First-principles data

NbAu₂ [P6/mmm], r2SCAN structure by HSE06 + Boltzmann transport with a constant relaxation time (remark: the same calculation in r2SCAN missed its lab check on Hall coefficients for a constant mean free path; the lattice has imaginary phonons at 295 K in one or more functionals; a component's sign depends on the scattering that is assumed; so anisotropic that a polycrystal's value can lie far from the mean) -> ordinary low-field Hall coefficient RH for B ∥ a at 295 K (negative for electrons) 1.15 ×10⁻¹⁰ m³/C, low-field ordinary RH (295 K, H ∥ c) 25.4 ×10⁻¹⁰ m³/C, ordinary Hall effect (OHE) coefficient averaged over orientations at 295 K (weak field, negative for electrons) 9.23 ×10⁻¹⁰ m³/C
Lu2CoGa8 [P4/mmm], r2SCAN structure by r2SCAN + Boltzmann transport with a constant relaxation time (remark: this method missed its lab check on Hall coefficients for a constant mean free path; so anisotropic that a polycrystal's value can lie far from the mean) -> ordinary low-field Hall coefficient RH for B ∥ a at 295 K (negative for electrons) -1.23 ×10⁻¹⁰ m³/C, low-field ordinary RH (295 K, H ∥ c) -3.40 ×10⁻¹⁰ m³/C, ordinary Hall effect (OHE) coefficient averaged over orientations at 295 K (weak field, negative for electrons) -1.95 ×10⁻¹⁰ m³/C
Zr₃Ga₅ [Cmcm], r2SCAN structure, axes b < a < c by r2SCAN+SOC + Boltzmann transport with a constant relaxation time (remark: the same calculation in r2SCAN missed its lab check on Hall coefficients for a constant mean free path) -> ordinary low-field Hall coefficient RH for B ∥ a at 295 K (negative for electrons) 6.68 ×10⁻¹⁰ m³/C, ordinary RH (B ∥ b, B → 0, 295 K) 4.25 ×10⁻¹⁰ m³/C, low-field ordinary RH (295 K, H ∥ c) 3.81 ×10⁻¹⁰ m³/C, ordinary Hall effect (OHE) coefficient averaged over orientations at 295 K (weak field, negative for electrons) 4.91 ×10⁻¹⁰ m³/C
SrTl₂ [P6₃/mmc], r2SCAN structure by r2SCAN + Boltzmann transport with a constant mean free path (remark: this method missed its lab check) -> ordinary low-field Hall coefficient RH for B ∥ a at 295 K (negative for electrons) -35.0 ×10⁻¹⁰ m³/C, low-field ordinary RH (295 K, H ∥ c) -11.6 ×10⁻¹⁰ m³/C, ordinary Hall effect (OHE) coefficient averaged over orientations at 295 K (weak field, negative for electrons) -27.2 ×10⁻¹⁰ m³/C
orthorhombic TiNiSi [Pnma], r2SCAN structure, axes b < a < c by PBEsol + Boltzmann transport with a constant relaxation time (remark: the same calculation in r2SCAN missed its lab check on Hall coefficients for a constant mean free path) -> ordinary low-field Hall coefficient RH for B ∥ a at 295 K (negative for electrons) -125 ×10⁻¹⁰ m³/C, ordinary RH (B ∥ b, B → 0, 295 K) 36.4 ×10⁻¹⁰ m³/C, low-field ordinary RH (295 K, H ∥ c) 15.2 ×10⁻¹⁰ m³/C, ordinary Hall effect (OHE) coefficient averaged over orientations at 295 K (weak field, negative for electrons) -24.5 ×10⁻¹⁰ m³/C
La₄RuCd [F4̄3m], r2SCAN structure by HSE06 + Boltzmann transport with a constant relaxation time (remark: the same calculation in r2SCAN missed its lab check on Hall coefficients for a constant mean free path) -> low-field Hall coefficient R0 at T = 295 K -12.5 ×10⁻¹⁰ m³/C
LuNi2Al3 [P6/mmm], r2SCAN structure by HSE06 + Boltzmann transport with a constant relaxation time (remark: the same calculation in r2SCAN missed its lab check on Hall coefficients for a constant mean free path; the mean Hall coefficient's sign depends on the scattering that is assumed) -> ordinary low-field Hall coefficient RH for B ∥ a at 295 K (negative for electrons) 3.21 ×10⁻¹⁰ m³/C, low-field ordinary RH (295 K, H ∥ c) -4.07 ×10⁻¹⁰ m³/C, ordinary Hall effect (OHE) coefficient averaged over orientations at 295 K (weak field, negative for electrons) 0.787 ×10⁻¹⁰ m³/C
NbTe₄ (niobium tetratelluride) [P4/mcc], r2SCAN structure by r2SCAN + Boltzmann transport with a constant mean free path (remark: this method missed its lab check; without dispersion, so weakly bound layers or chains may lie too far apart; so anisotropic that a polycrystal's value can lie far from the mean) -> ordinary low-field Hall coefficient RH for B ∥ a at 295 K (negative for electrons) -7.46 ×10⁻¹⁰ m³/C, low-field ordinary RH (295 K, H ∥ c) -32.0 ×10⁻¹⁰ m³/C, ordinary Hall effect (OHE) coefficient averaged over orientations at 295 K (weak field, negative for electrons) -15.6 ×10⁻¹⁰ m³/C
rock-salt YBi [Fm-3m], r2SCAN structure by PBEsol + Boltzmann transport with a constant mean free path (remark: the same calculation in r2SCAN missed its lab check; without dispersion, so weakly bound layers or chains may lie too far apart; the mean Hall coefficient's sign depends on the scattering that is assumed) -> low-field Hall coefficient R0 at T = 295 K -8.03 ×10⁻¹⁰ m³/C
YZnAl [P6₃/mmc], r2SCAN structure by PBEsol + Boltzmann transport with a constant mean free path (remark: the same calculation in r2SCAN missed its lab check) -> ordinary low-field Hall coefficient RH for B ∥ a at 295 K (negative for electrons) 2.38 ×10⁻¹⁰ m³/C, low-field ordinary RH (295 K, H ∥ c) 1.86 ×10⁻¹⁰ m³/C, ordinary Hall effect (OHE) coefficient averaged over orientations at 295 K (weak field, negative for electrons) 2.20 ×10⁻¹⁰ m³/C
YPdSi [Pmmn], r2SCAN structure, axes a < c < b by r2SCAN+SOC + Boltzmann transport with a constant relaxation time (remark: the same calculation in r2SCAN missed its lab check on Hall coefficients for a constant mean free path; a component's sign depends on the scattering that is assumed; so anisotropic that a polycrystal's value can lie far from the mean) -> ordinary low-field Hall coefficient RH for B ∥ a at 295 K (negative for electrons) 4.25 ×10⁻¹⁰ m³/C, ordinary RH (B ∥ b, B → 0, 295 K) 13.9 ×10⁻¹⁰ m³/C, low-field ordinary RH (295 K, H ∥ c) 3.64 ×10⁻¹⁰ m³/C, ordinary Hall effect (OHE) coefficient averaged over orientations at 295 K (weak field, negative for electrons) 7.27 ×10⁻¹⁰ m³/C
L12 lanthanum tristannide [Pm3̄m] by RPBE + Boltzmann transport with electron-phonon scattering (remark: the same calculation in r2SCAN missed its lab check on Hall coefficients for a constant mean free path; may not be converged) -> low-field Hall coefficient R0 at T = 295 K -0.050 ×10⁻¹⁰ m³/C, phonon-limited μH(295 K) 0.21 cm²/(V s)
Bi₂Ta₃S₆ [P6₃/mcm], r2SCAN structure by r2SCAN + Boltzmann transport with a constant relaxation time (remark: this method missed its lab check on Hall coefficients for a constant mean free path) -> ordinary low-field Hall coefficient RH for B ∥ a at 295 K (negative for electrons) 11.2 ×10⁻¹⁰ m³/C, low-field ordinary RH (295 K, H ∥ c) 48.8 ×10⁻¹⁰ m³/C, ordinary Hall effect (OHE) coefficient averaged over orientations at 295 K (weak field, negative for electrons) 23.7 ×10⁻¹⁰ m³/C
ScOsGe [P6̄2m], r2SCAN structure by PBEsol + Boltzmann transport with a constant mean free path (remark: the same calculation in r2SCAN missed its lab check; a component's sign depends on the scattering that is assumed; may not be converged; so anisotropic that a polycrystal's value can lie far from the mean; numerically unsure, as it hardly conducts in one direction) -> ordinary low-field Hall coefficient RH for B ∥ a at 295 K (negative for electrons) -4.42 ×10⁻¹⁰ m³/C, low-field ordinary RH (295 K, H ∥ c) 20.3 ×10⁻¹⁰ m³/C, ordinary Hall effect (OHE) coefficient averaged over orientations at 295 K (weak field, negative for electrons) 3.82 ×10⁻¹⁰ m³/C
tetragonal PdBi₂ by RPBE + Boltzmann transport with electron-phonon scattering (remark: the same calculation in r2SCAN missed its lab check on Hall coefficients for a constant mean free path; without dispersion, so weakly bound layers or chains may lie too far apart; the lattice has imaginary phonons at 295 K in one or more functionals) -> ordinary low-field Hall coefficient RH for B ∥ a at 295 K (negative for electrons) -0.769 ×10⁻¹⁰ m³/C, low-field ordinary RH (295 K, H ∥ c) -1.20 ×10⁻¹⁰ m³/C, ordinary Hall effect (OHE) coefficient averaged over orientations at 295 K (weak field, negative for electrons) -0.911 ×10⁻¹⁰ m³/C, phonon-limited μH at 295 K (from directional averages) 2.9 cm²/(V s)
Mo5SiB2 [I4/mcm], r2SCAN structure by HSE06 + Boltzmann transport with a constant mean free path (remark: the same calculation in r2SCAN missed its lab check) -> ordinary low-field Hall coefficient RH for B ∥ a at 295 K (negative for electrons) -0.019 ×10⁻¹⁰ m³/C, low-field ordinary RH (295 K, H ∥ c) -0.879 ×10⁻¹⁰ m³/C, ordinary Hall effect (OHE) coefficient averaged over orientations at 295 K (weak field, negative for electrons) -0.306 ×10⁻¹⁰ m³/C
PdSn₄ [Ccce], r2SCAN structure, axes c < a < b by HSE06 + Boltzmann transport with a constant mean free path (remark: the same calculation in r2SCAN missed its lab check; the mean Hall coefficient's sign depends on the scattering that is assumed) -> ordinary low-field Hall coefficient RH for B ∥ a at 295 K (negative for electrons) -2.46 ×10⁻¹⁰ m³/C, ordinary RH (B ∥ b, B → 0, 295 K) 2.23 ×10⁻¹⁰ m³/C, low-field ordinary RH (295 K, H ∥ c) -1.66 ×10⁻¹⁰ m³/C, ordinary Hall effect (OHE) coefficient averaged over orientations at 295 K (weak field, negative for electrons) -0.631 ×10⁻¹⁰ m³/C
Cs₇O [P6̄m2], r2SCAN structure by r2SCAN + Boltzmann transport with a constant mean free path (remark: this method missed its lab check) -> ordinary low-field Hall coefficient RH for B ∥ a at 295 K (negative for electrons) -17.2 ×10⁻¹⁰ m³/C, low-field ordinary RH (295 K, H ∥ c) -8.80 ×10⁻¹⁰ m³/C, ordinary Hall effect (OHE) coefficient averaged over orientations at 295 K (weak field, negative for electrons) -14.4 ×10⁻¹⁰ m³/C
C54 titanium disilicide [Fddd], r2SCAN structure, axes a < b < c by r2SCAN + Boltzmann transport with a constant mean free path (remark: this method missed its lab check; the mean Hall coefficient's sign depends on the scattering that is assumed) -> ordinary low-field Hall coefficient RH for B ∥ a at 295 K (negative for electrons) 1.99 ×10⁻¹⁰ m³/C, ordinary RH (B ∥ b, B → 0, 295 K) 1.60 ×10⁻¹⁰ m³/C, low-field ordinary RH (295 K, H ∥ c) 2.17 ×10⁻¹⁰ m³/C, ordinary Hall effect (OHE) coefficient averaged over orientations at 295 K (weak field, negative for electrons) 1.92 ×10⁻¹⁰ m³/C
LaRh3Si2 [Imma], r2SCAN structure, axes c < a < b by r2SCAN+SOC + Boltzmann transport with a constant relaxation time (remark: the same calculation in r2SCAN missed its lab check on Hall coefficients for a constant mean free path; so anisotropic that a polycrystal's value can lie far from the mean) -> ordinary low-field Hall coefficient RH for B ∥ a at 295 K (negative for electrons) 6.59 ×10⁻¹⁰ m³/C, ordinary RH (B ∥ b, B → 0, 295 K) 23.5 ×10⁻¹⁰ m³/C, low-field ordinary RH (295 K, H ∥ c) 23.4 ×10⁻¹⁰ m³/C, ordinary Hall effect (OHE) coefficient averaged over orientations at 295 K (weak field, negative for electrons) 17.8 ×10⁻¹⁰ m³/C
BaCuSb [P6₃/mmc], r2SCAN structure by r2SCAN + Boltzmann transport with a constant mean free path (remark: this method missed its lab check; without dispersion, so weakly bound layers or chains may lie too far apart; its Fermi surface is small, so slight doping could change this greatly; it has a gap, or nearly one, in some functional, so may be no metal; the mean Hall coefficient's sign depends on the scattering that is assumed; the bands' parts of the mean Hall coefficient nearly cancel, so unequal scattering could change even its sign; so anisotropic that a polycrystal's value can lie far from the mean) -> ordinary low-field Hall coefficient RH for B ∥ a at 295 K (negative for electrons) -156 ×10⁻¹⁰ m³/C, low-field ordinary RH (295 K, H ∥ c) 183 ×10⁻¹⁰ m³/C, ordinary Hall effect (OHE) coefficient averaged over orientations at 295 K (weak field, negative for electrons) -42.9 ×10⁻¹⁰ m³/C
EuGe2-type calcium disilicide, r2SCAN structure by r2SCAN + Boltzmann transport with a constant relaxation time (remark: this method missed its lab check on Hall coefficients for a constant mean free path; the mean Hall coefficient's sign depends on the scattering that is assumed) -> ordinary low-field Hall coefficient RH for B ∥ a at 295 K (negative for electrons) 0.063 ×10⁻¹⁰ m³/C, low-field ordinary RH (295 K, H ∥ c) -9.89 ×10⁻¹⁰ m³/C, ordinary Hall effect (OHE) coefficient averaged over orientations at 295 K (weak field, negative for electrons) -3.25 ×10⁻¹⁰ m³/C
BaCu₂Ga [R3̄m], r2SCAN structure by HSE06 + Boltzmann transport with a constant mean free path (remark: the same calculation in r2SCAN missed its lab check; so anisotropic that a polycrystal's value can lie far from the mean) -> ordinary low-field Hall coefficient RH for B ∥ a at 295 K (negative for electrons) 2.19 ×10⁻¹⁰ m³/C, low-field ordinary RH (295 K, H ∥ c) 3.84 ×10⁻¹⁰ m³/C, ordinary Hall effect (OHE) coefficient averaged over orientations at 295 K (weak field, negative for electrons) 2.74 ×10⁻¹⁰ m³/C
LuCd₃ [Cmcm], r2SCAN structure, axes c < a < b by HSE06 + Boltzmann transport with a constant relaxation time (remark: the same calculation in r2SCAN missed its lab check on Hall coefficients for a constant mean free path; the mean Hall coefficient's sign depends on the scattering that is assumed) -> ordinary low-field Hall coefficient RH for B ∥ a at 295 K (negative for electrons) -1.09 ×10⁻¹⁰ m³/C, ordinary RH (B ∥ b, B → 0, 295 K) -0.331 ×10⁻¹⁰ m³/C, low-field ordinary RH (295 K, H ∥ c) -0.749 ×10⁻¹⁰ m³/C, ordinary Hall effect (OHE) coefficient averaged over orientations at 295 K (weak field, negative for electrons) -0.722 ×10⁻¹⁰ m³/C
Pd₅AgP [P4/mmm], r2SCAN structure by PBEsol + Boltzmann transport with a constant relaxation time (remark: the same calculation in r2SCAN missed its lab check on Hall coefficients for a constant mean free path) -> ordinary low-field Hall coefficient RH for B ∥ a at 295 K (negative for electrons) -1.56 ×10⁻¹⁰ m³/C, low-field ordinary RH (295 K, H ∥ c) -1.94 ×10⁻¹⁰ m³/C, ordinary Hall effect (OHE) coefficient averaged over orientations at 295 K (weak field, negative for electrons) -1.69 ×10⁻¹⁰ m³/C
Re2SbO6 [C2/c], r2SCAN structure, axes b < c < a by PBEsol + Boltzmann transport with a constant relaxation time (remark: the same calculation in r2SCAN missed its lab check on Hall coefficients for a constant mean free path; so anisotropic that a polycrystal's value can lie far from the mean) -> ordinary Hall effect (OHE) coefficient averaged over orientations at 295 K (weak field, negative for electrons) -5.90 ×10⁻¹⁰ m³/C
MgZr₂ [R3̄m], r2SCAN structure by HSE06 + Boltzmann transport with a constant mean free path (remark: the same calculation in r2SCAN missed its lab check; the mean Hall coefficient's sign depends on the scattering that is assumed; so anisotropic that a polycrystal's value can lie far from the mean) -> ordinary low-field Hall coefficient RH for B ∥ a at 295 K (negative for electrons) -4.18 ×10⁻¹⁰ m³/C, low-field ordinary RH (295 K, H ∥ c) -4.59 ×10⁻¹⁰ m³/C, ordinary Hall effect (OHE) coefficient averaged over orientations at 295 K (weak field, negative for electrons) -4.32 ×10⁻¹⁰ m³/C
YNi2Si2 [I4/mmm], r2SCAN structure by LAK + Boltzmann transport with a constant mean free path (remark: the same calculation in r2SCAN missed its lab check; the mean Hall coefficient's sign depends on the scattering that is assumed) -> ordinary low-field Hall coefficient RH for B ∥ a at 295 K (negative for electrons) 0.339 ×10⁻¹⁰ m³/C, low-field ordinary RH (295 K, H ∥ c) -1.25 ×10⁻¹⁰ m³/C, ordinary Hall effect (OHE) coefficient averaged over orientations at 295 K (weak field, negative for electrons) -0.190 ×10⁻¹⁰ m³/C
YAlSi [Cmcm], r2SCAN structure, axes a < c < b by PBEsol + Boltzmann transport with a constant relaxation time (remark: the same calculation in r2SCAN missed its lab check on Hall coefficients for a constant mean free path; the mean Hall coefficient's sign depends on the scattering that is assumed; so anisotropic that a polycrystal's value can lie far from the mean) -> ordinary low-field Hall coefficient RH for B ∥ a at 295 K (negative for electrons) -3.19 ×10⁻¹⁰ m³/C, ordinary RH (B ∥ b, B → 0, 295 K) -3.32 ×10⁻¹⁰ m³/C, low-field ordinary RH (295 K, H ∥ c) 4.03 ×10⁻¹⁰ m³/C, ordinary Hall effect (OHE) coefficient averaged over orientations at 295 K (weak field, negative for electrons) -0.829 ×10⁻¹⁰ m³/C
BaPt₂Cd₄ [P4₂/mnm], r2SCAN structure by r2SCAN+SOC + Boltzmann transport with a constant mean free path (remark: the same calculation in r2SCAN missed its lab check) -> ordinary low-field Hall coefficient RH for B ∥ a at 295 K (negative for electrons) 1.01 ×10⁻¹⁰ m³/C, low-field ordinary RH (295 K, H ∥ c) 0.185 ×10⁻¹⁰ m³/C, ordinary Hall effect (OHE) coefficient averaged over orientations at 295 K (weak field, negative for electrons) 0.738 ×10⁻¹⁰ m³/C
stannite-type Cu₂HgSnTe₄, r2SCAN structure by r2SCAN + Boltzmann transport with a constant relaxation time (remark: this method missed its lab check on Hall coefficients for a constant mean free path; without dispersion, so weakly bound layers or chains may lie too far apart; its Fermi surface is small, so slight doping could change this greatly; it has a gap, or nearly one, in some functional, so may be no metal) -> ordinary low-field Hall coefficient RH for B ∥ a at 295 K (negative for electrons) -2050 ×10⁻¹⁰ m³/C, low-field ordinary RH (295 K, H ∥ c) -2470 ×10⁻¹⁰ m³/C, ordinary Hall effect (OHE) coefficient averaged over orientations at 295 K (weak field, negative for electrons) -2190 ×10⁻¹⁰ m³/C
SrGa₂ (strontium digallide) [P6/mmm], r2SCAN structure by r2SCAN + Boltzmann transport with a constant relaxation time (remark: this method missed its lab check on Hall coefficients for a constant mean free path; the mean Hall coefficient's sign depends on the scattering that is assumed; so anisotropic that a polycrystal's value can lie far from the mean) -> ordinary low-field Hall coefficient RH for B ∥ a at 295 K (negative for electrons) -4.91 ×10⁻¹⁰ m³/C, low-field ordinary RH (295 K, H ∥ c) 17.7 ×10⁻¹⁰ m³/C, ordinary Hall effect (OHE) coefficient averaged over orientations at 295 K (weak field, negative for electrons) 2.62 ×10⁻¹⁰ m³/C